Relaxed structures from a DFT study of the reaction N-Ga(NMe2)2* + NH3 → N-Ga(NH2)(NMe2)* + HNMe2 (co-reactant's ligand exchange; following N-H* + Ga(NMe2)3 → N-Ga(NMe2)2* + HNMe2; the grafted Ga is bonded to one NH and one NH2 of the surface) on GaN(10-10), with one NH2 on each top Ga and one H on each top N

They can include metastable forms, forms that only their symmetry keeps from distorting, and reference structures, such as a clean host or a free molecule. Many lattices were held, and may come from another functional. Learned potentials proposed many of the starting structures, and made any amorphous part.

A slab (4 C, 49 Ga, 47 H and 62 N atoms), relaxed in r2SCAN+rVV10 with the first 72 atoms held:
162
Lattice="10.8451 0 0 -4.9375 9.0948 0 0 0 30" pbc="T T F"
H 2.153 0.94 6
H 4.947 2.454 6.001
H 7.739 3.969 6
H -0.313 5.485 6.001
H 2.476 7.003 6
H 5.271 8.517 6.001
H 4.32 0.944 6.148
H 7.113 2.458 6.148
H -0.94 3.975 6.149
H 1.854 5.49 6.149
H 4.644 7.007 6.148
H -3.407 8.523 6.148
N 1.445 0.383 6.471
N 4.237 1.899 6.471
N 7.03 3.414 6.471
N -1.023 4.93 6.472
N 1.769 6.446 6.472
N 4.561 7.962 6.471
H 8.385 1.216 7.479
H 0.332 2.733 7.479
H 3.125 4.248 7.479
H 5.918 5.764 7.479
H -2.135 7.279 7.479
H 0.656 8.796 7.479
Ga 1.394 0.711 8.309
Ga 4.186 2.227 8.309
Ga 6.979 3.743 8.309
Ga -1.074 5.258 8.309
Ga 1.718 6.775 8.31
Ga 4.51 8.29 8.309
N 8.537 0.934 8.448
N 0.484 2.45 8.448
N 3.276 3.966 8.448
N 6.068 5.481 8.448
N -1.985 6.997 8.448
N 0.807 8.513 8.448
Ga 6.809 0.778 9.312
N 3.084 0.95 9.274
Ga -1.244 2.294 9.312
N 5.876 2.466 9.274
Ga 1.548 3.81 9.312
N 8.668 3.982 9.274
Ga 4.341 5.326 9.312
N 0.615 5.498 9.275
Ga -3.712 6.841 9.312
N 3.407 7.013 9.274
Ga -0.92 8.357 9.312
N 6.199 8.529 9.274
N 7.122 0.198 11.127
Ga 2.79 1.514 11.105
N -0.93 1.714 11.127
Ga 5.582 3.03 11.106
N 1.862 3.23 11.127
Ga 8.374 4.546 11.106
N 4.654 4.745 11.127
Ga 0.321 6.062 11.106
N -3.399 6.261 11.127
Ga 3.113 7.577 11.106
N -0.607 7.777 11.128
Ga 5.905 9.093 11.105
Ga 5.421 0.001 12.048
N 1.697 0.198 12.031
Ga 8.213 1.517 12.047
N 4.489 1.714 12.031
Ga 0.16 3.033 12.048
N 7.282 3.229 12.032
Ga 2.952 4.549 12.048
N -0.771 4.745 12.031
Ga 5.745 6.064 12.048
N 2.021 6.261 12.031
Ga -2.309 7.58 12.048
N 4.813 7.777 12.031
Ga 1.396 0.758 13.865
N 8.512 0.955 13.881
Ga 4.19 2.277 13.865
N 0.463 2.471 13.879
Ga 6.982 3.787 13.87
N 3.257 3.988 13.878
Ga -1.074 5.307 13.868
N 6.047 5.498 13.876
Ga 1.719 6.823 13.869
N -2.005 7.019 13.88
Ga 4.505 8.337 13.865
N 0.789 8.533 13.881
Ga 6.815 0.752 14.818
N 3.1 0.954 14.784
Ga 9.605 2.275 14.802
N 5.891 2.47 14.794
Ga 1.556 3.792 14.799
N -2.163 3.994 14.804
Ga 4.35 5.303 14.807
N 0.625 5.505 14.795
Ga 7.134 6.817 14.793
N 3.419 7.018 14.798
Ga -0.907 8.334 14.805
N 6.208 8.532 14.785
Ga 10.819 0.023 16.598
N 7.105 0.187 16.649
Ga 2.794 1.554 16.597
N 9.895 1.715 16.629
Ga 5.576 3.041 16.618
N 1.857 3.24 16.625
Ga -2.471 4.565 16.634
N 4.653 4.744 16.634
Ga 0.325 6.067 16.624
N 7.434 6.259 16.628
Ga 3.103 7.591 16.625
N -0.617 7.762 16.643
N 1.702 0.206 17.458
N 4.51 1.679 17.492
N 7.301 3.204 17.505
N -0.748 4.722 17.523
N 2.044 6.231 17.513
Ga -2.328 7.589 17.515
N 4.837 7.753 17.501
Ga 8.216 1.472 17.605
Ga 0.176 2.985 17.589
Ga 2.969 4.506 17.609
Ga 5.751 6.024 17.603
Ga 0.485 9.037 17.652
H 1.532 0.586 18.398
H 4.328 2.065 18.428
H 7.127 3.564 18.45
H 1.832 6.609 18.447
H 4.659 8.137 18.437
H -0.806 5.005 18.512
N 8.566 0.814 19.343
N 0.53 2.321 19.319
N 3.365 3.798 19.313
N 6.119 5.39 19.351
N -2.26 7.2 19.407
N 0.728 8.386 19.388
H 7.863 0.122 19.604
H -0.201 1.671 19.609
H 2.64 3.134 19.588
H 5.462 4.644 19.587
H -2.667 6.275 19.569
H -2.889 7.834 19.902
H 5.935 0.077 19.981
H 0.547 3.062 20.014
H 3.382 4.497 20.049
H 8.552 1.52 20.074
H 6.007 6.087 20.083
Ga -0.551 7.454 20.44
H 3.029 0.904 20.578
N -0.086 5.637 20.778
H 1.955 6.114 20.926
H -2.064 4.918 21.008
H 1.553 4.454 21.42
C 1.205 5.498 21.435
H -0.804 3.79 21.519
C -1.083 4.857 21.494
C 3.483 0.784 21.571
H 4.402 1.407 21.579
N -1.226 8.484 21.874
H 2.79 1.24 22.296
H -1.218 5.167 22.546
H 1.189 5.803 22.498
C -0.662 8.326 23.197
H 0.309 8.843 23.331
H -0.507 7.268 23.425
H -1.341 8.732 23.964

A slab (4 C, 49 Ga, 47 H and 62 N atoms), relaxed in r2SCAN+rVV10 with the first 72 atoms held:
162
Lattice="10.8451 0 0 -4.9375 9.0948 0 0 0 30" pbc="T T F"
H 2.153 0.94 6
H 4.947 2.454 6.001
H 7.739 3.969 6
H -0.313 5.485 6.001
H 2.476 7.003 6
H 5.271 8.517 6.001
H 4.32 0.944 6.148
H 7.113 2.458 6.148
H -0.94 3.975 6.149
H 1.854 5.49 6.149
H 4.644 7.007 6.148
H -3.407 8.523 6.148
N 1.445 0.383 6.471
N 4.237 1.899 6.471
N 7.03 3.414 6.471
N -1.023 4.93 6.472
N 1.769 6.446 6.472
N 4.561 7.962 6.471
H 8.385 1.216 7.479
H 0.332 2.733 7.479
H 3.125 4.248 7.479
H 5.918 5.764 7.479
H -2.135 7.279 7.479
H 0.656 8.796 7.479
Ga 1.394 0.711 8.309
Ga 4.186 2.227 8.309
Ga 6.979 3.743 8.309
Ga -1.074 5.258 8.309
Ga 1.718 6.775 8.31
Ga 4.51 8.29 8.309
N 8.537 0.934 8.448
N 0.484 2.45 8.448
N 3.276 3.966 8.448
N 6.068 5.481 8.448
N -1.985 6.997 8.448
N 0.807 8.513 8.448
Ga 6.809 0.778 9.312
N 3.084 0.95 9.274
Ga -1.244 2.294 9.312
N 5.876 2.466 9.274
Ga 1.548 3.81 9.312
N 8.668 3.982 9.274
Ga 4.341 5.326 9.312
N 0.615 5.498 9.275
Ga -3.712 6.841 9.312
N 3.407 7.013 9.274
Ga -0.92 8.357 9.312
N 6.199 8.529 9.274
N 7.122 0.198 11.127
Ga 2.79 1.514 11.105
N -0.93 1.714 11.127
Ga 5.582 3.03 11.106
N 1.862 3.23 11.127
Ga 8.374 4.546 11.106
N 4.654 4.745 11.127
Ga 0.321 6.062 11.106
N -3.399 6.261 11.127
Ga 3.113 7.577 11.106
N -0.607 7.777 11.128
Ga 5.905 9.093 11.105
Ga 5.421 0.001 12.048
N 1.697 0.198 12.031
Ga 8.213 1.517 12.047
N 4.489 1.714 12.031
Ga 0.16 3.033 12.048
N 7.282 3.229 12.032
Ga 2.952 4.549 12.048
N -0.771 4.745 12.031
Ga 5.745 6.064 12.048
N 2.021 6.261 12.031
Ga -2.309 7.58 12.048
N 4.813 7.777 12.031
Ga 1.395 0.755 13.865
N 8.511 0.953 13.88
Ga 4.19 2.274 13.866
N 0.462 2.468 13.879
Ga 6.982 3.784 13.87
N 3.256 3.985 13.878
Ga -1.075 5.304 13.869
N 6.046 5.496 13.876
Ga 1.718 6.82 13.87
N -2.006 7.016 13.88
Ga 4.503 8.334 13.865
N 0.788 8.531 13.881
Ga 6.815 0.748 14.818
N 3.1 0.951 14.783
Ga 9.604 2.272 14.803
N 5.891 2.468 14.794
Ga 1.555 3.788 14.799
N -2.165 3.991 14.806
Ga 4.349 5.299 14.808
N 0.624 5.502 14.796
Ga 7.134 6.812 14.794
N 3.418 7.015 14.798
Ga -0.908 8.329 14.805
N 6.208 8.529 14.784
Ga 10.818 0.018 16.597
N 7.104 0.183 16.648
Ga 2.792 1.55 16.595
N 9.894 1.711 16.63
Ga 5.576 3.035 16.619
N 1.856 3.235 16.625
Ga -2.472 4.558 16.636
N 4.653 4.738 16.634
Ga 0.324 6.061 16.626
N 7.433 6.254 16.63
Ga 3.102 7.586 16.624
N -0.618 7.757 16.643
N 1.701 0.202 17.456
N 4.509 1.674 17.49
N 7.301 3.198 17.509
N -0.749 4.717 17.525
N 2.044 6.226 17.513
Ga -2.329 7.585 17.516
N 4.836 7.749 17.498
Ga 8.217 1.464 17.607
Ga 0.175 2.981 17.591
Ga 2.969 4.499 17.609
Ga 5.748 6.02 17.604
Ga 0.484 9.032 17.649
H 1.532 0.582 18.396
H 4.327 2.059 18.427
H 1.833 6.602 18.448
H 4.658 8.136 18.434
H 7.127 3.555 18.454
H -0.808 5.003 18.514
N 8.57 0.802 19.343
N 0.533 2.318 19.321
N 3.367 3.794 19.314
N 6.116 5.403 19.357
N -2.261 7.209 19.411
N 0.732 8.389 19.385
H 7.862 0.116 19.604
H -0.196 1.667 19.613
H 2.641 3.132 19.592
H 5.468 4.652 19.598
H -2.672 6.287 19.582
H -2.888 7.85 19.9
H 5.937 0.084 19.974
H 0.55 3.06 20.016
H 3.386 4.495 20.047
H 8.561 1.508 20.074
H 5.988 6.11 20.077
Ga -0.55 7.467 20.441
H 3.09 0.948 20.569
N -0.086 5.651 20.782
H 1.956 6.127 20.913
H -2.065 4.941 21.033
H 1.556 4.467 21.414
C 1.209 5.513 21.429
H -0.805 3.802 21.521
C -1.079 4.871 21.505
C 3.531 0.818 21.566
H 4.463 1.421 21.586
N -1.211 8.512 21.87
H 2.84 1.287 22.285
H 1.202 5.82 22.492
H -1.197 5.175 22.561
C -0.663 8.34 23.197
H 0.317 8.837 23.342
H -0.532 7.278 23.425
H -1.341 8.758 23.959

A slab (4 C, 49 Ga, 47 H and 62 N atoms), relaxed in r2SCAN+rVV10 with the first 72 atoms held:
162
Lattice="10.8451 0 0 -4.9375 9.0948 0 0 0 30" pbc="T T F"
H 2.153 0.94 6
H 4.947 2.454 6.001
H 7.739 3.969 6
H -0.313 5.485 6.001
H 2.476 7.003 6
H 5.271 8.517 6.001
H 4.32 0.944 6.148
H 7.113 2.458 6.148
H -0.94 3.975 6.149
H 1.854 5.49 6.149
H 4.644 7.007 6.148
H -3.407 8.523 6.148
N 1.445 0.383 6.471
N 4.237 1.899 6.471
N 7.03 3.414 6.471
N -1.023 4.93 6.472
N 1.769 6.446 6.472
N 4.561 7.962 6.471
H 8.385 1.216 7.479
H 0.332 2.733 7.479
H 3.125 4.248 7.479
H 5.918 5.764 7.479
H -2.135 7.279 7.479
H 0.656 8.796 7.479
Ga 1.394 0.711 8.309
Ga 4.186 2.227 8.309
Ga 6.979 3.743 8.309
Ga -1.074 5.258 8.309
Ga 1.718 6.775 8.31
Ga 4.51 8.29 8.309
N 8.537 0.934 8.448
N 0.484 2.45 8.448
N 3.276 3.966 8.448
N 6.068 5.481 8.448
N -1.985 6.997 8.448
N 0.807 8.513 8.448
Ga 6.809 0.778 9.312
N 3.084 0.95 9.274
Ga -1.244 2.294 9.312
N 5.876 2.466 9.274
Ga 1.548 3.81 9.312
N 8.668 3.982 9.274
Ga 4.341 5.326 9.312
N 0.615 5.498 9.275
Ga -3.712 6.841 9.312
N 3.407 7.013 9.274
Ga -0.92 8.357 9.312
N 6.199 8.529 9.274
N 7.122 0.198 11.127
Ga 2.79 1.514 11.105
N -0.93 1.714 11.127
Ga 5.582 3.03 11.106
N 1.862 3.23 11.127
Ga 8.374 4.546 11.106
N 4.654 4.745 11.127
Ga 0.321 6.062 11.106
N -3.399 6.261 11.127
Ga 3.113 7.577 11.106
N -0.607 7.777 11.128
Ga 5.905 9.093 11.105
Ga 5.421 0.001 12.048
N 1.697 0.198 12.031
Ga 8.213 1.517 12.047
N 4.489 1.714 12.031
Ga 0.16 3.033 12.048
N 7.282 3.229 12.032
Ga 2.952 4.549 12.048
N -0.771 4.745 12.031
Ga 5.745 6.064 12.048
N 2.021 6.261 12.031
Ga -2.309 7.58 12.048
N 4.813 7.777 12.031
Ga 1.399 0.761 13.864
N 8.513 0.958 13.882
Ga 4.195 2.28 13.865
N 0.464 2.473 13.879
Ga 6.985 3.79 13.871
N 3.261 3.99 13.877
Ga -1.073 5.308 13.868
N 6.049 5.5 13.876
Ga 1.721 6.826 13.868
N -2.003 7.021 13.88
Ga 4.507 8.34 13.864
N 0.791 8.536 13.882
Ga 6.817 0.755 14.821
N 3.104 0.957 14.781
Ga 9.606 2.28 14.802
N 5.894 2.474 14.798
Ga 1.558 3.795 14.797
N -2.162 3.997 14.807
Ga 4.351 5.305 14.807
N 0.627 5.508 14.793
Ga 7.137 6.818 14.792
N 3.421 7.021 14.797
Ga -0.905 8.336 14.805
N -4.634 8.534 14.781
Ga 10.823 0.03 16.593
Ga 2.798 1.559 16.593
N 9.897 1.72 16.628
Ga 5.58 3.045 16.623
N 1.863 3.244 16.622
Ga -2.466 4.568 16.639
N 4.655 4.747 16.634
Ga 0.327 6.068 16.622
N 7.435 6.26 16.629
Ga 3.104 7.595 16.623
N -0.615 7.763 16.644
N 7.106 0.191 16.653
N 1.705 0.211 17.448
N 4.514 1.681 17.492
N 7.305 3.208 17.514
N -0.743 4.724 17.525
N 2.048 6.233 17.51
Ga -2.33 7.595 17.513
N 4.838 7.761 17.495
Ga 8.222 1.474 17.608
Ga 0.182 2.989 17.587
Ga 2.971 4.508 17.61
Ga 5.75 6.033 17.598
Ga 0.485 9.038 17.652
H 1.538 0.596 18.388
H 4.329 2.062 18.429
H 1.829 6.61 18.444
H 4.663 8.143 18.432
H 7.132 3.562 18.46
H -0.785 5.011 18.516
N 8.574 0.814 19.346
N 0.546 2.296 19.304
N 3.37 3.799 19.315
N 6.098 5.426 19.362
N -2.295 7.22 19.41
N 0.729 8.374 19.386
H 7.877 0.117 19.608
H -0.193 1.658 19.598
H 2.667 3.109 19.581
H 5.458 4.662 19.585
H -2.76 6.322 19.573
H -2.883 7.914 19.874
H 5.975 0.049 19.978
H 0.595 3.025 20.01
H 8.561 1.518 20.079
H 3.359 4.493 20.056
H 5.926 6.132 20.074
Ga -0.571 7.461 20.414
N -0.127 5.609 20.68
H -2.105 4.863 20.846
H 1.901 6.106 20.923
H -0.846 3.733 21.346
C -1.133 4.798 21.35
H 1.49 4.449 21.423
C 1.131 5.49 21.403
H 5.111 0.997 21.624
N -1.206 8.523 21.835
C 4.51 0.505 22.397
H -1.288 5.071 22.409
H -2.687 7.136 22.381
H 1.056 5.812 22.459
H 3.853 1.279 22.827
C -2.067 7.922 22.828
H 5.195 0.187 23.206
H -2.75 8.67 23.264
H -1.52 7.463 23.675

A slab (4 C, 49 Ga, 47 H and 62 N atoms), relaxed in r2SCAN+rVV10 with the first 72 atoms held:
162
Lattice="10.8451 0 0 -4.9375 9.0948 0 0 0 30" pbc="T T F"
H 2.153 0.94 6
H 4.947 2.454 6.001
H 7.739 3.969 6
H -0.313 5.485 6.001
H 2.476 7.002 6
H 5.27 8.517 6.001
H 4.32 0.944 6.148
H 7.113 2.458 6.148
H -0.94 3.975 6.149
H 1.854 5.49 6.149
H 4.644 7.007 6.148
H -3.407 8.523 6.148
N 1.445 0.383 6.471
N 4.237 1.899 6.471
N 7.03 3.414 6.471
N -1.023 4.93 6.472
N 1.769 6.446 6.472
N 4.561 7.962 6.471
H 8.385 1.216 7.479
H 0.332 2.733 7.479
H 3.125 4.248 7.479
H 5.918 5.764 7.479
H -2.136 7.279 7.479
H 0.656 8.796 7.479
Ga 1.394 0.711 8.309
Ga 4.186 2.227 8.309
Ga 6.978 3.742 8.309
Ga -1.074 5.258 8.31
Ga 1.718 6.775 8.31
Ga 4.51 8.29 8.309
N 8.537 0.934 8.448
N 0.484 2.45 8.448
N 3.276 3.966 8.448
N 6.068 5.481 8.448
N -1.985 6.997 8.448
N 0.807 8.513 8.448
Ga 6.809 0.778 9.312
N 3.084 0.95 9.274
Ga -1.244 2.294 9.312
N 5.876 2.466 9.274
Ga 1.548 3.81 9.312
N 8.668 3.982 9.274
Ga 4.341 5.326 9.312
N 0.615 5.498 9.275
Ga -3.712 6.842 9.312
N 3.407 7.013 9.274
Ga -0.92 8.357 9.312
N 6.199 8.529 9.274
N 7.122 0.198 11.128
Ga 2.79 1.514 11.105
N -0.93 1.714 11.127
Ga 5.582 3.03 11.106
N 1.862 3.23 11.127
Ga 8.374 4.546 11.106
N 4.654 4.746 11.127
Ga 0.321 6.062 11.106
N -3.399 6.261 11.127
Ga 3.113 7.577 11.106
N -0.607 7.777 11.128
Ga 5.905 9.093 11.105
Ga 5.421 0.001 12.048
N 1.697 0.198 12.031
Ga 8.213 1.517 12.047
N 4.49 1.714 12.031
Ga 0.16 3.033 12.048
N 7.282 3.229 12.032
Ga 2.952 4.549 12.048
N -0.771 4.745 12.031
Ga 5.744 6.064 12.048
N 2.021 6.261 12.031
Ga -2.309 7.58 12.048
N 4.813 7.777 12.031
Ga 1.391 0.759 13.864
N 8.519 0.954 13.881
Ga 4.187 2.278 13.865
N 0.459 2.472 13.881
Ga 6.985 3.79 13.865
N 3.254 3.989 13.88
Ga -1.071 5.304 13.87
N 6.051 5.502 13.878
Ga 1.717 6.824 13.869
N -2.006 7.015 13.876
Ga 4.512 8.336 13.868
N 0.787 8.536 13.88
Ga 6.824 0.755 14.804
N 3.094 0.955 14.783
Ga 9.607 2.269 14.818
N 5.893 2.47 14.784
Ga 1.55 3.794 14.802
N -2.161 3.988 14.796
Ga 4.35 5.308 14.8
N 0.627 5.512 14.806
Ga 7.141 6.819 14.807
N 3.417 7.021 14.796
Ga -0.918 8.332 14.792
N -4.634 8.535 14.796
Ga 10.832 0.014 16.62
N 7.112 0.182 16.643
Ga 2.765 1.543 16.595
N 9.896 1.705 16.65
Ga 5.59 3.068 16.599
N 1.84 3.233 16.629
Ga 8.367 4.558 16.62
N 4.652 4.754 16.627
Ga 0.321 6.084 16.637
N 7.443 6.261 16.634
Ga 3.116 7.582 16.625
N -0.62 7.777 16.629
Ga 5.401 0.012 17.517
N 1.72 0.179 17.496
N 4.493 1.723 17.458
N 7.306 3.193 17.495
N -0.753 4.724 17.508
N 2.046 6.235 17.525
N 4.836 7.75 17.511
Ga 0.16 2.993 17.606
Ga 2.971 4.496 17.592
Ga 5.759 6.025 17.611
Ga -2.307 7.546 17.599
Ga 8.215 1.453 17.654
H 1.541 0.564 18.432
H 4.323 2.104 18.398
H 7.122 3.58 18.431
H 4.624 8.13 18.445
H -0.928 5.082 18.454
H 1.987 6.518 18.514
N 0.51 2.326 19.342
N 3.324 3.827 19.32
N 6.152 5.315 19.315
N 8.456 0.79 19.387
N -1.943 6.924 19.353
N 0.531 8.712 19.407
H -0.196 1.636 19.598
H 2.591 3.18 19.608
H 5.429 4.649 19.588
H -2.593 6.172 19.587
H 0.104 7.795 19.567
H 4.854 0.262 19.905
H 8.726 1.571 19.986
H 3.343 4.568 20.016
H 0.496 3.029 20.076
H 6.169 6.012 20.053
H -2.075 7.626 20.077
Ga 2.243 8.945 20.44
H 5.893 2.43 20.588
N 2.698 7.127 20.778
H 0.713 6.412 20.965
H 4.735 7.601 20.973
H 4.325 5.934 21.435
H 1.96 5.274 21.483
C 1.685 6.341 21.467
C 3.975 6.978 21.459
C 6.322 2.287 21.588
H 7.254 2.891 21.626
N 6.516 0.884 21.877
H 5.623 2.747 22.305
H 1.534 6.639 22.52
H 3.939 7.267 22.525
C 7.04 0.691 23.21
H 8.017 1.188 23.38
H 2.232 8.721 23.424
H 6.349 1.097 23.966

A slab (4 C, 49 Ga, 47 H and 62 N atoms), relaxed in r2SCAN+rVV10 with the first 72 atoms held:
162
Lattice="10.8451 0 0 -4.9375 9.0948 0 0 0 32.5" pbc="T T F"
H 2.153 0.94 6
H 4.947 2.454 6.001
H 7.739 3.969 6
H -0.313 5.485 6.001
H 2.476 7.002 6
H 5.27 8.517 6.001
H 4.32 0.944 6.148
H 7.113 2.458 6.148
H -0.94 3.975 6.149
H 1.854 5.49 6.149
H 4.644 7.007 6.148
H -3.407 8.523 6.148
N 1.445 0.383 6.471
N 4.237 1.899 6.471
N 7.03 3.414 6.471
N -1.023 4.93 6.472
N 1.769 6.446 6.472
N 4.561 7.962 6.471
H 8.385 1.216 7.479
H 0.332 2.733 7.479
H 3.125 4.248 7.479
H 5.918 5.764 7.479
H -2.136 7.279 7.479
H 0.656 8.796 7.479
Ga 1.394 0.711 8.309
Ga 4.186 2.227 8.309
Ga 6.978 3.742 8.309
Ga -1.074 5.258 8.31
Ga 1.718 6.775 8.31
Ga 4.51 8.29 8.309
N 8.537 0.934 8.448
N 0.484 2.45 8.448
N 3.276 3.966 8.448
N 6.068 5.481 8.448
N -1.985 6.997 8.448
N 0.807 8.513 8.448
Ga 6.809 0.778 9.312
N 3.084 0.95 9.274
Ga -1.244 2.294 9.312
N 5.876 2.466 9.274
Ga 1.548 3.81 9.312
N 8.668 3.982 9.274
Ga 4.341 5.326 9.312
N 0.615 5.498 9.275
Ga -3.712 6.842 9.312
N 3.407 7.013 9.274
Ga -0.92 8.357 9.312
N 6.199 8.529 9.274
N 7.122 0.198 11.128
Ga 2.79 1.514 11.105
N -0.93 1.714 11.127
Ga 5.582 3.03 11.106
N 1.862 3.23 11.127
Ga 8.374 4.546 11.106
N 4.654 4.746 11.127
Ga 0.321 6.062 11.106
N -3.399 6.261 11.127
Ga 3.113 7.577 11.106
N -0.607 7.777 11.128
Ga 5.905 9.093 11.105
Ga 5.421 0.001 12.048
N 1.697 0.198 12.031
Ga 8.213 1.517 12.047
N 4.49 1.714 12.031
Ga 0.16 3.033 12.048
N 7.282 3.229 12.032
Ga 2.952 4.549 12.048
N -0.771 4.745 12.031
Ga 5.744 6.064 12.048
N 2.021 6.261 12.031
Ga -2.309 7.58 12.048
N 4.813 7.777 12.031
Ga 1.389 0.757 13.865
N 8.52 0.954 13.881
Ga 4.186 2.277 13.865
N 0.458 2.47 13.881
Ga 6.986 3.789 13.866
N 3.253 3.988 13.88
Ga -1.072 5.303 13.871
N 6.051 5.502 13.878
Ga 1.717 6.823 13.87
N -2.009 7.013 13.877
Ga 4.512 8.335 13.87
N 0.786 8.535 13.88
Ga 6.824 0.753 14.802
N 3.093 0.953 14.783
Ga 9.607 2.269 14.822
N 5.893 2.469 14.783
Ga 1.548 3.792 14.802
N -2.162 3.988 14.8
Ga 4.35 5.307 14.8
N 0.627 5.511 14.807
Ga 7.14 6.818 14.812
N 3.417 7.02 14.799
Ga -0.92 8.33 14.792
N 6.21 8.535 14.802
Ga 10.832 0.013 16.63
N 7.111 0.179 16.64
Ga 2.764 1.541 16.595
Ga 5.588 3.067 16.597
N 1.837 3.23 16.63
Ga 8.365 4.559 16.627
N 4.65 4.754 16.627
Ga 0.318 6.08 16.639
N 7.441 6.261 16.641
Ga 3.116 7.579 16.63
N -0.624 7.774 16.629
N 9.897 1.703 16.654
Ga 5.4 0.01 17.511
N 1.721 0.178 17.505
N 4.492 1.721 17.455
N 7.302 3.191 17.495
N -0.754 4.722 17.512
N 2.043 6.233 17.527
N 4.835 7.748 17.518
Ga 8.212 1.452 17.65
Ga 0.16 2.991 17.612
Ga 2.969 4.495 17.589
Ga 5.757 6.022 17.617
Ga -2.306 7.543 17.61
H 1.543 0.566 18.44
H 4.322 2.101 18.396
H 7.118 3.574 18.433
H -0.927 5.083 18.457
H 1.987 6.513 18.517
H 4.622 8.127 18.452
N 3.323 3.827 19.318
N 6.154 5.31 19.319
N 8.451 0.794 19.385
N 0.508 2.337 19.352
N -1.933 6.898 19.355
N 0.528 8.713 19.403
H -0.196 1.648 19.616
H 2.591 3.178 19.607
H 5.43 4.645 19.594
H -2.59 6.152 19.588
H 0.112 7.791 19.564
H 4.846 0.258 19.901
H 8.72 1.577 19.984
H 3.34 4.568 20.014
H 0.499 3.045 20.081
H 6.173 6.007 20.057
H -2.037 7.589 20.094
Ga 2.24 8.947 20.437
H 5.875 2.422 20.598
N 2.695 7.126 20.769
H 4.735 7.599 20.943
H 0.712 6.413 20.978
H 4.325 5.938 21.427
C 3.977 6.983 21.441
H 1.962 5.279 21.495
C 1.687 6.346 21.473
C 6.303 2.278 21.599
H 7.228 2.892 21.643
N 6.512 0.876 21.881
H 5.597 2.726 22.317
H 1.544 6.651 22.525
H 3.95 7.284 22.505
C 7.043 0.686 23.212
H 8.017 1.189 23.379
H 2.243 8.717 23.425
H 6.351 1.086 23.971
